EAM (force field) run on Ti3AuAl2 (P4/mmm), (110) surface, 6.0 Å film finished: E_surf = 1.11 J/m^2
PET-MAD-S 1.6 (machine-learned potential) run on Ca2Pd6Sn(0001) surface (#164), slab thickness = 6.0 Å finished: E_surf = 1.07 J/m^2
HSE06 run on CaSc2Zn9 (C2/m), (100) surface, 12.8 Å film (remark: doubtful: it includes the strain energy of another functional's geometry) finished: E_surf = 1.22 J/m^2
MEAM (force field) run on Pd(111) surface, slab thickness = 4.5 Å finished: E_surf = 1.43 J/m^2; vs experimental value: Pd (fcc, Fm-3m): mean surface energy = 2.1 J/m²
HSE06 run on Y3MnAl3Si2 (P-62m), (10-10) surface, 5.9 Å film (remark: not the ground state; doubtful: it includes the strain energy of another functional's geometry) finished: E_surf = 1.39 J/m^2
PET-OMat-S (machine-learned potential) run on Zr4ZnInC2(11-20) surface (#187), slab thickness = 8.3 Å finished: E_surf = 1.69 J/m^2
HISS run on GaB4As5(100) surface (#44), slab thickness = 6.9 Å (remark: doubtful: it includes the strain energy of another functional's geometry) finished: E_surf = 1.22 J/m^2
r2SCAN+rVV10 run on ordered Ba0.5Ca0.5O(010) surface (#62), slab thickness = 3.7 Å finished: E_surf = 0.75 J/m^2
PBEsol run on HfSb2(010) surface (#58), slab thickness = 11.2 Å finished: E_surf = 1.01 J/m^2
PBEsol run on Ba2CdP2 (Cmc21), (100) surface, 4.4 Å film finished: E_surf = 0.61 J/m^2
MACE-MPA-0 (machine-learned potential) run on AuCu2 (I41/amd), (001) surface, 17.2 Å film finished: E_surf = 0.88 J/m^2
SOGGA run on NaCuF3(001) surface (#62), slab thickness = 5.4 Å (remark: doubtful: it includes the strain energy of another functional's geometry) finished: E_surf = 0.29 J/m^2